Computed values

Crystal	Space group	Method	Result
Cu2EuLiF8	I422, #97	r²SCAN	site moments (Eu) 5.94 μB; site moments (Cu) 0.76 μB; site moments (F) 0.05 μB
CoTaTi	Fmmm, #69	r²SCAN	permittivity at 633 nm (ε1) -1.8; permittivity at 633 nm (ε2) 29
Rh12BaB6	R-3m, #166	r²SCAN	quadrupole coupling size (B) 0.528 MHz; highest NQR line (B) 0.284 MHz
Ru2YbO6	P-31m, #162	HSE06	computed least direct gap 1.02 eV
C12H13CuN3O6	P-1	r2SCAN+rVV10	distance to the next valence band of its spin 0.06 eV
C7H12O10PbS	P-1, #2	r2SCAN+rVV10	mean electron effective mass 4.30 m_e
K4GeO3N2H4	P2_1/c, #14	r²SCAN	electrons per atom (filled shells, O 2p) 5.2; band centre from the valence band top (filled shells, O 2p) -1.48 eV; electrons per atom (filled shells, N 2p) 4.4; band centre from the valence band top (filled shells, N 2p) -3.15 eV; electrons per atom (filled shells, H 1s) 0.4; band centre from the valence band top (filled shells, H 1s) -6.03 eV
K2Co(H2P2O7)2·2H2O	P-1, #2	r2SCAN+U	hole mass (at 14° from b) 46 m_e
GaZn2CuTe4	I-42m, #121	r2SCAN+rVV10	bulk modulus 55 GPa
CoVNb	Imma, #74	r²SCAN	formation energy -0.11 eV/atom
Co6ScP4	P-6m2, #187	r²SCAN	resistivity times mean free path along worst axis 795 ×10⁻¹⁶ Ω m²
Ga3CoY3	C2/m, #12	r²SCAN	mean Bader charge (Y) 1.58 e; mean Bader charge (Co) -0.77 e; mean Bader charge (Ga) -1.32 e
V3Mo2B6	Cmmm	r²SCAN	colour CIELAB (L*) 77; colour CIELAB (a*) 1; colour CIELAB (b*) 3; colour CIELAB (C*) 3
Cr3Mn2LiO8	R3m, #160	r2SCAN+U	nearest neighbours (Mn–O) 1.91 Å; nearest neighbours (Li–O) 1.92 Å; nearest neighbours (Cr–O) 1.97 Å
CmPt2Sn	P6_3/mmc, #194	r²SCAN	electrons per atom (filled shells, Sn 5s) 1.3; band centre from the Fermi level (filled shells, Sn 5s) -8.17 eV; electrons per atom (filled shells, Sn 5p) 2.7; band centre from the Fermi level (filled shells, Sn 5p) -3.66 eV
MgRaGe	P4/nmm, #129	r²SCAN	field gradient Vzz (Ge) 2.78 ×10²¹ V/m²; field gradient's asymmetry (Ge) 0.00; quadrupole coupling size (Ge) 13.2 MHz; highest NQR line (Ge) 2.19 MHz